{"formula": "a-SiO2 on a-InGaZnO4 (model 2)", "case": "added N atom (bonded to 1 Ga at 1.91 Å, 2 Zn at 1.93 to 2.02 Å and 1 In at 2.09 Å; 2.2 Å into the amorphous InGaZnO4 from the interface) at an O vacancy with 2 N in place of 2 O beside it (charge 0; 1.3 Å into the amorphous InGaZnO4 from the interface) in a stack", "xc": "r2SCAN ΔSCF on HSE06 geometries", "remark": "atoms' shifts narrowly missed their lab check; one small model of the interface; includes a wider rearrangement of the stack; atoms move off their sites", "core-level N 1s binding energy (from the valence band maximum of amorphous InGaZnO4, calibrated to one measured line) [eV]": 395.21}
{"formula": "HfO2(001) (monoclinic, hydroxylated, bridging OH at 7.6 nm⁻²)", "case": "N atom (bonded to N) of intact adsorbed N2O, coverage 0.95 × 10¹⁴ cm⁻²", "xc": "PBEsol ΔSCF on r2SCAN+rVV10 geometries", "remark": "its lab check passed, but had no case like this; less sure, as electrons probably drifted into a level that the hole pulls down", "core-level N 1s binding energy (from the vacuum level of the adsorbate-free surface, calibrated to one measured line) [eV]": 407.22}
{"formula": "bare InP(110)", "case": "N atom (in C2H6N; bonded to 2 C, and to In of the surface) of the adsorbed product of the step Ti(NMe2)4 → Ti(NMe2)3* + NMe2*, coverage 0.68 per nm²", "xc": "PBEsol ΔSCF on r2SCAN+rVV10 geometries", "remark": "its lab check passed, but had no case like this; the product may have lower forms", "core-level N 1s binding energy (from the vacuum level of the adsorbate-free surface, calibrated to one measured line) [eV]": 402.03}
{"formula": "bare (10-10) face of beta-Si3N4", "case": "surface N atom (bonded to 2 Si, and to Zn of the adsorbate; level with the adsorbate-free surface's top heavy atom; one of 2 alike) beside reacted ZnEt2 (split into C2H5Zn (on N) and C2H5 (on Si)), coverage 0.76 × 10¹⁴ cm⁻²", "xc": "r2SCAN ΔSCF on r2SCAN+rVV10 geometries", "remark": "its lab check passed, but had no case like this; other products may be lower", "core-level N 1s binding energy (from the vacuum level of the adsorbate-free surface, calibrated to one measured line) [eV]": 401.87, "core-level N 1s binding-energy shift (relative to the substrate's own line) [eV]": -1.64, "initial-state part of the N 1s shift (relative to the substrate's own line) [eV]": -1.54, "final-state (screening) part of the N 1s shift (relative to the substrate's own line) [eV]": -0.10}
{"formula": "clean GaN(10-10) slab", "case": "surface N atom (bonded to H and 3 Ga; level with the adsorbate-free surface's top heavy atom) beside reacted HCOOH (split into CHO2 (on Ga) and H (on N)), coverage 1.01 × 10¹⁴ cm⁻²", "xc": "r2SCAN ΔSCF on r2SCAN+rVV10 geometries", "remark": "its lab check passed, but had no case like this; other products may be lower", "core-level N 1s binding energy (from the vacuum level of the adsorbate-free surface, calibrated to one measured line) [eV]": 403.14, "core-level N 1s binding-energy shift (relative to the substrate's own line) [eV]": 1.35, "initial-state part of the N 1s shift (relative to the substrate's own line) [eV]": 0.75, "final-state (screening) part of the N 1s shift (relative to the substrate's own line) [eV]": 0.60}
{"formula": "F-terminated Si(100)-(2×1) (one F per dimer atom)", "case": "N atom (bonded to 2 C and Ti; one of 3 alike) of intact adsorbed Ti(NMe2)4, coverage 0.85 × 10¹⁴ cm⁻²", "xc": "PBEsol ΔSCF on r2SCAN+rVV10 geometries", "remark": "its lab check passed, but had no case like this; partly dissociated, with a bond stretched by over 18%; at best metastable, as a reacted form is lower", "core-level N 1s binding energy (from the vacuum level of the adsorbate-free surface, calibrated to one measured line) [eV]": 404.12}
{"formula": "clean Ta(110)", "case": "N atom (bonded to 2 H and C, and to Ta of the surface) of intact adsorbed aniline, coverage 0.81 × 10¹⁴ cm⁻²", "xc": "RPBE ΔSCF on r2SCAN+rVV10 geometries", "remark": "its lab check passed, but had no case like this", "core-level N 1s binding energy (from the Fermi level, calibrated to one measured line) [eV]": 400.74}
{"formula": "a-Si2N2O whose surface holds 1.7 NH2, 3.4 OH and 3.4 NH per nm²", "case": "surface N atom (bonded to 2 H and Si, and to Hf of the adsorbate; donating an H bond to O; 0.5 Å below the adsorbate-free surface's top heavy atom; one of 2 alike) beside intact adsorbed HfF4, coverage 0.85 × 10¹⁴ cm⁻²", "xc": "r2SCAN ΔSCF on r2SCAN+rVV10 geometries", "remark": "its lab check passed, but had no case like this; one small patch, and a learned potential made the glass; the surface is metastable, as it has a lower form", "core-level N 1s binding energy (from the vacuum level of the adsorbate-free surface, calibrated to one measured line) [eV]": 404.20, "core-level N 1s binding-energy shift (relative to the substrate's own line) [eV]": 2.00, "initial-state part of the N 1s shift (relative to the substrate's own line) [eV]": 1.16, "final-state (screening) part of the N 1s shift (relative to the substrate's own line) [eV]": 0.84}
{"formula": "bare (010) surface of NiSi (space group Pnma, b < a and b < c)", "case": "N atom (bonded to 2 C and Zr; one of 2 alike) of intact adsorbed Zr(NMe2)4, coverage 0.44 × 10¹⁴ cm⁻²", "xc": "r2SCAN ΔSCF on r2SCAN+rVV10 geometries", "remark": "its lab check passed, but had no case like this; the thin slab distorts; the surface is metastable, as it has a lower form; partly dissociated, with a bond stretched by over 18%", "core-level N 1s binding energy (from the Fermi level, calibrated to one measured line) [eV]": 397.98}
{"formula": "TaN(100) (cubic, clean, distorted)", "case": "surface N atom (bonded to 4 Ta, and to Zr of the adsorbate; 0.2 Å above the adsorbate-free surface's top heavy atom) beside intact adsorbed Zr(NEtMe)4, coverage 0.65 × 10¹⁴ cm⁻²", "xc": "PBEsol ΔSCF on r2SCAN+rVV10 geometries", "remark": "its lab check passed, but had no case like this; the thin slab distorts; the surface is metastable, as it has a lower form; the slab is probably too thin, so it may be 0.4 eV off", "core-level N 1s binding energy (from the Fermi level, calibrated to one measured line) [eV]": 397.94, "core-level N 1s binding-energy shift (relative to the substrate's own line) [eV]": -0.70}
{"formula": "hydroxylated α-Al2O3(0001) (15.3 bridging OH/nm²)", "case": "N atom (in a molecule with no bond to the surface; bonded to 2 C and Si; one of 2 alike) of intact adsorbed SiH2(NEt2)2, coverage 0.73 × 10¹⁴ cm⁻²", "xc": "HSE06 ΔSCF on r2SCAN+rVV10 geometries", "remark": "its lab check passed, but had no case like this", "core-level N 1s binding energy (from the vacuum level of the adsorbate-free surface, calibrated to one measured line) [eV]": 402.71}
{"formula": "H-covered Ru(0001) (θ = 1 ML, fcc sites)", "case": "N atom (in a molecule with no bond to the surface; bonded to 2 C and Si; one of 2 alike) of intact adsorbed SiMe2(NMe2)2, coverage 0.99 × 10¹⁴ cm⁻²", "xc": "RPBE ΔSCF on r2SCAN+rVV10 geometries", "remark": "its lab check passed, but had no case like this; at best metastable, as a reacted form is lower; the hole is probably overscreened in this small cell", "core-level N 1s binding energy (from the Fermi level, calibrated to one measured line) [eV]": 398.18}
{"formula": "bare AlN(10-10)", "case": "surface N atom (bonded to 3 Al, and to Hf of the adsorbate; 0.2 Å above the adsorbate-free surface's top heavy atom) beside reacted Hf(NEtMe)4 (split into C9H24HfN3 (on Al and N) and C3H8N (on Al)), coverage 0.59 per nm²", "xc": "r2SCAN ΔSCF on r2SCAN+rVV10 geometries", "remark": "its lab check passed, but had no case like this; other products may be lower", "core-level N 1s binding energy (from the vacuum level of the adsorbate-free surface, calibrated to one measured line) [eV]": 401.19, "core-level N 1s binding-energy shift (relative to the substrate's own line) [eV]": 0.08, "initial-state part of the N 1s shift (relative to the substrate's own line) [eV]": 0.37, "final-state (screening) part of the N 1s shift (relative to the substrate's own line) [eV]": -0.29}
{"formula": "α-cristobalite SiO2(101) with 4.9 Q³ silanols/nm²", "case": "N atom (in C4H13N2OV; bonded to 2 C and V; one of 2 alike) of the adsorbed product of the step O-V(NMe2)3* + H2O → O-V(NMe2)2(OH)* + HNMe2 (earlier: V(NMe2)4 binds at O-H and loses NMe2 as HNMe2), coverage 0.61 × 10¹⁴ cm⁻²", "xc": "r2SCAN ΔSCF on r2SCAN+rVV10 geometries", "remark": "its lab check passed, but had no case like this; the product may have lower forms", "core-level N 1s binding energy (from the vacuum level of the adsorbate-free surface, calibrated to one measured line) [eV]": 404.08}
{"formula": "clean TiN(100) slab", "case": "surface N atom (bonded to 5 Ti, and to B of the adsorbate; 0.1 Å above the adsorbate-free surface's top heavy atom) beside intact adsorbed BMe3, coverage 0.86 × 10¹⁴ cm⁻²", "xc": "r2SCAN ΔSCF on r2SCAN+rVV10 geometries", "remark": "its lab check passed, but had no case like this", "core-level N 1s binding energy (from the Fermi level, calibrated to one measured line) [eV]": 397.19, "core-level N 1s binding-energy shift (relative to the substrate's own line) [eV]": -0.03, "initial-state part of the N 1s shift (relative to the substrate's own line) [eV]": -0.13, "final-state (screening) part of the N 1s shift (relative to the substrate's own line) [eV]": 0.10}
{"formula": "hydroxylated monoclinic ZrO2(-111), with 4.5 bridging OH per nm²", "case": "N atom (bonded to 2 C) of intact adsorbed 1,2,4-triazole, coverage 0.75 per nm²", "xc": "HSE06 ΔSCF on r2SCAN+rVV10 geometries", "remark": "its lab check passed, but had no case like this", "core-level N 1s binding energy (from the vacuum level of the adsorbate-free surface, calibrated to one measured line) [eV]": 404.25}